Compound & Symmetry & System & Theory & Remark & Result \\
\hline
La₂NiTiO₆ & P2₁/c & (010) surface plane, 5.5 Å thick film & PBEsol+DMFT & - & largest long-lived d-shell local moment in the paramagnetic state 1.852 μ_B; maximum short-time (τ = 0) d-shell moment 1.900 μ_B \\
BaSbAsO₆ & P312 & (11-20) surface plane, 10.3 Å thick film & DFT-r2SCAN & - & ionisation energy 7.2 eV \\
HfTi₂Fe₃Ir₂RhGa₃ & Cm & - & HISS & doubtful: it includes the strain energy of another functional's geometry & ΔH_mix relative to HfTi₂Fe₃Rh₃Ga₃ (Imm2) and HfTi₂Fe₃Ir₃Ga₃ (Imm2) 1.406 meV atom⁻¹ \\
Ti₄Mo₃Al₉ & P4/mmm & magnesium substitutional on titanium (site 2 of 3), substituted fraction x = 1/8 & r2SCAN-L & doubtful: it includes the strain energy of another functional's geometry & substitution energy 0.9 eV \\
MnFePd₃Ni₃ & P4mm & zinc substitutional on manganese, substituted fraction x = 1/4 & PET-OMat-S (machine-learned potential) & - & substitution energy -0.3 eV \\
InGaSe₂ & Imm2 & - & r2SCAN-L & doubtful: it includes the strain energy of another functional's geometry & formation energy per atom -0.6 eV/atom \\
TiCrAlC & P-6m2 & (11-20) surface plane, 5.8 Å thick film & DFT-PBEsol & - & work function Φ 3.6 eV \\
stannite Cu2CdGeSe4 & I-42m & Sb substituting for Ge, 1 in 4 & r2SCAN+rVV10 & - & computed gap between the highest occupied and lowest unoccupied levels 0.000 eV \\
orthorhombic BeSiN₂ & Pna2₁ & - & DFT (LDA) & doubtful: it includes the strain energy of another functional's geometry & formation energy per atom -1.6 eV/atom \\
Sr₈ZnBi₅ & I-4 & neutral interstitial hydrogen, 28-atom simulation cell, with respect to the elemental phases & DFT-r2SCAN & - & defect formation enthalpy ΔH_f -0.7 eV \\
Fe₃Co₂Pt₃Ni₄ & Pm & neutral nickel-site vacancy (next to 2 Co, 4 Fe and 6 Ni), 24-atom simulation cell, with respect to the elemental phases & optB86b-vdW & doubtful: it includes the strain energy of another functional's geometry & defect formation enthalpy ΔH_f 2.0 eV \\
Mg₃Ru & I4/mmm & neutral ruthenium-site vacancy, Ru-rich environment, 32 atoms per supercell & DFT-PBEsol & - & defect formation enthalpy ΔH_f 0.2 eV \\
Ti₂NbGe₆ & - & (001)-oriented film, ~14 Å slab cut parallel to {0001} of the hexagonal parent structure, with Hf occupying the outermost Ti sites & DFT-PBEsol & - & computed energy gap 0.0 eV \\
Ca₂PdCu₄Ge₃ & P-4m2 & neutral calcium-site vacancy, 30 atoms per supercell & DFT-r2SCAN & - & average nearest-neighbor outward relaxation at the defect site -0.016 Å; maximum change in position of a host atom 0.073 Å \\
ScClI₂ & C2/m & ultrathin sheet, 2 ML & r2SCAN+D3(BJ) & - & cleavage energy 0.2 J/m2 \\
La₃RhAg₂In₃ & P-62m & (10-10) surface plane, 19.5 Å thick film & DFT-r2SCAN & - & work function Φ 2.7 eV \\
Nb₂WTiC₄ & R3m & neutral carbon-site vacancy (next to 6 Nb), 32 atoms per supercell & DFT-r2SCAN & - & DOS within ~0.4 eV of E_F 0.343 states/eV per atom \\
V3O7 & Pmmn & neutral O vacancy (site 2 of 3), 40-atom cell, V-rich & r2SCAN+D3(BJ) & doubtful: it includes the strain energy of another functional's geometry & defect formation enthalpy ΔH_f -1.1 eV \\
VWPd₄ & P4/mmm & - & r2SCAN+SOC & doubtful: it includes the strain energy of another functional's geometry & formation energy per atom -0.1 eV/atom \\
Sn₄S₆SeTe & Cm & gallium substitutional on tin (next to 5 S and 1 Te), substituted fraction x = 1/8 & DFT-PBEsol & - & substitution energy 0.4 eV \\
InCrO₃ & R-3 & (0001) surface plane, 9.4 Å thick film & HISS & doubtful: it includes the strain energy of another functional's geometry & γ_surf 1.3 J/m2 \\
TiV₂ & P6₃/mmc & - & MEAM (force field) & - & lowest Γ-point phonon frequency excluding acoustic modes (imaginary reported as negative) 112.6 cm^-1 \\
CdInAsS & R3m & copper substitutional on cadmium, substituted fraction x = 1/7 & DFT-r2SCAN & - & unit-cell parameter a 4.197 Å; lattice constant c 20.71 Å; mean dopant–neighbour distance over the 4 closest atoms 2.373 Å; volume change per atom -2.588 % \\
LaIrAl & Pnma & (010) surface plane, 8.5 Å thick film & DFT-PBEsol & - & computed energy gap 0.0 eV \\